Simulation summary

the gas-phase dissociative ionization e⁻ + H2NO → HNO⁺ + H + 2 e⁻ | r2SCAN-D4//ωB97X-D3(BJ) (remark: not checked against measurements) | thermochemical threshold E_th(0 K) 12.93 eV
Hf2Si2O5N2 in the amorphous state, reaction Hf-N + NH3 → Hf-NH2 + H-N of one molecule with one Hf-N bond, transition state of attack on Hf (linked to 6 O, 1 N) with N leaving (linked to 1 Si, 3 Hf, at 90°/101°/114° to the bond), for one representative linkage of 2.33 Å | r2SCAN+rVV10 (remark: a learned potential made the glass; other bonds change too) | net atomic charge on the attacked Hf (Bader) 2.62 e | net Bader charge on the departing N -1.90 e | partial charge (Bader) on the molecule's N -1.40 e | atoms-in-molecules (AIM) net charge of the transferred hydrogen 0.44 e
reaction Ti(N(CH3)2)* → Ti(CH3NCH2)* + H* on Al-terminated Al3Ti(110) | rev-vdW-DF2 (remark: this method puts whole depositions too far uphill; the program warned about an electronic state) | ΔE of reaction with adsorbates at infinite separation 0.07 eV
polar orthorhombic Hf0.5Zr0.5O2 (Pca2₁) with N on 3.12% of anion sites, charge-compensated by vacancies on 1.56% of O sites, one Hf16Zr16O61N2 quasi-random supercell as a single-domain (001) film, equibiaxial strain of 0%, Voigt axes set with 1 on the long axis and 3 on the polarization vector counted from the fluorite structure | r2SCAN+rVV10 | piezoelectric tensor component e33 at fixed internal coordinates 0.61 C m⁻² | e33, ionic part -1.77 C m⁻² | clamped-ion elastic modulus C33 441 GPa
gas-phase dissociative ionization e⁻ + tBuNH2 → (CH3)2CNH2 + CH3⁺ + 2 e⁻, parent molecule: tert-butylamine | B2GP-PLYP-D3(BJ)//ωB97X-D3(BJ) (remark: this method's mean absolute error is over its lab check's limit) | thermochemical threshold E_th(0 K) 13.10 eV
bare NiSi(010), in the setting Pnma, whose b is the shortest axis, surface Ni atom (bonded to H and 5 Si, and to Si of the adsorbate; 0.2 Å above the adsorbate-free surface's top heavy atom) beside intact adsorbed SiH3, coverage 0.89 per nm² | RPBE ΔSCF on r2SCAN+rVV10 geometries (remark: its lab check passed, but had no case like this; the thin slab distorts; the surface is metastable, as it has a lower form; at best metastable, as a reacted form is lower) | nickel 2p3/2 core-electron binding energy shift (ΔCEBE) from the same level in the substrate -0.53 eV
loss of one H atom from adsorbed N2H4 to the Ir(111) surface, leaving NH2NH* and H*, at a fluorine precoverage of 13.6 atoms per nm², 1.03 nm² of surface per periodic cell | RPBE//rev-vdW-DF2 | activation energy (E_a) relative to the adsorbed reactant state 2.38 eV | E_a of the reverse step, with the products adsorbed apart as the reference 1.27 eV | transition-state energy relative to that on the clean surface, both referenced to the gas phase -0.71 eV
AlHF2* → AlF2* + H* on the Al-terminated RuAl(100) surface | optB88-vdW//rev-vdW-DF2 (remark: the same calculation in rev-vdW-DF2 missed its lab check) | activation energy (E_a) relative to the adsorbed reactant state 1.14 eV | transition-state energy relative to the gas-phase reactant -1.34 eV
gas-phase reaction TiFCl3 → TiFCl2 + Cl | a collision-limit estimate on CCSD(T)//PBE0-D3(BJ) (remark: not checked against measurements) | log10 of the upper-bound first-order rate constant (s⁻¹) in the high-pressure limit at 200 °C -23.9 | log10 of the upper-bound first-order rate constant (s⁻¹) in the high-pressure limit at 300 °C -16.8 | log10 of the upper-bound first-order rate constant (s⁻¹) in the high-pressure limit at 400 °C -11.7
gas-phase ion-pair formation e⁻ + Al(vinyl)Cl → Al(vinyl)⁺ + Cl⁻ + e⁻ | PBE0-D3(BJ)//ωB97X-D3(BJ) (remark: not checked against measurements) | thermochemical threshold E_th(0 K) 7.86 eV
TiN (Fm-3m), interstitial Pt | RPBE on r2SCAN geometries (remark: not checked against measurements; it pushes an atom of N off its site) | heat of solution of Pt from bulk platinum 10.22 eV
NH3 adsorbate layer on the mixed Si–Ti termination of C54 TiSi2(131) (axis convention a < b < c), 1.11 nm² of surface per periodic cell | harmonic free energies on rev-vdW-DF2 (remark: not checked against measurements; rough, and ignores reactions) | thermodynamic equilibrium coverage (T = 200 °C, p = 10 Pa NH3) 0.9 per nm² | thermodynamic equilibrium coverage (T = 300 °C, p = 10 Pa NH3) 0.9 per nm² | thermodynamic equilibrium coverage (T = 400 °C, p = 10 Pa NH3) 0.0 per nm²